Calculated properties

Calculations on the reaction O-HfCl3* + H2Se → O-HfCl2(SeH)* + HCl (co-reactant's ligand exchange; following O-H* + HfCl4 → O-HfCl3* + HCl; the grafted Hf is bonded to one O and one OH of the surface) on α-cristobalite SiO2(101) with single silanols (one OH per surface Si) at 4.9 per nm² (1.63 nm² cell) with HSE06-D3(BJ)//r2SCAN+rVV10 (remark: r2SCAN+rVV10 missed its lab check on barriers; a lower path may exist) yield an activation barrier (from the adsorbed state) of 0.92 eV, a transition-state energy (relative to the separated reactants) of 0.41 eV, a reverse barrier (from the adsorbed products) of 0.22 eV and an overall barrier (largest rise from any state to a later one, desorption included) of 1.05 eV.
With RPBE//r2SCAN+rVV10, we obtain for the reaction O-H* + O-HfCl3* → (O)2HfCl2* + HCl (later ligand exchange; following O-H* + HfCl4 → O-HfCl3* + HCl; the grafted Hf is bonded to one O and one OH of the surface) on Si(100)-(2×1) with one OH and one H per dimer, all OH on the same side of the dimer row (1.18 nm² cell) (remark: r2SCAN+rVV10 missed its lab check on barriers) an activation barrier of 0.60 eV, a reverse barrier (from the adsorbed products) of 0.16 eV and an overall barrier (largest rise from any state to a later one, desorption included) of 0.60 eV.